DFT results

DFT-r2SCAN predicts that Ti8CoPd3 (space group P4/mmm, No. 123) has a magnetic moment of 0.05 μB per atom.
DFT-HSE06 gives GdSiO (space group C2/m, No. 12) a magnetic moment of 0.00 μB per atom.
DFT-PBEsol gives CrFe5Al2 (space group I4/mmm, No. 139) (-2.4% uniaxial strain along [001]) a magnetic moment of 0.52 μB per atom.
BEEF-vdW gives TiPtCo2 (space group P21/m) a magnetic moment of 0.53 μB per atom.
DFT-PBEsol gives Hf2Mn2N (space group Cmmm, No. 65) (on the lattice of Hf2Ti2N) a magnetic moment of 0.99 μB per atom.
DFT-r2SCAN predicts that ScMn2Sn2 (space group I4/mmm) (remark: not the ground state) has a magnetic moment of 1.54 μB per atom.
GAM gives CuMoF6 (space group R-3, No. 148) a magnetic moment of 0.12 μB per atom.
r2SCAN+rVV10 gives FeSnPb (space group Ima2, No. 46) (spins ferromagnetic) a magnetic moment of 0.90 μB per atom.
DFT-PBEsol gives FeMnSe3 (space group P2_1/m, No. 11) a magnetic moment of 0.77 μB per atom.
DFT-r2SCAN gives MgMnRu4Ga2 (space group P4/mmm, No. 123) (P4/mmm order with 33% unlike pairs) a magnetic moment of 0.16 μB per atom.
OFR2 gives MoFe2Pt3 (space group P4/mmm, No. 123) (-1.6% biaxial strain in the (001) plane) a magnetic moment of 1.09 μB per atom.
DFT-HSE06 gives samarium oxide fluoride (space group P4/nmm, No. 129) a magnetic moment of 1.67 μB per atom.